{"formula": "triclinic FeGeO6H6", "sg": "P1, No. 1", "xc": "revTPSS", "volume [Å³ per atom]": 8}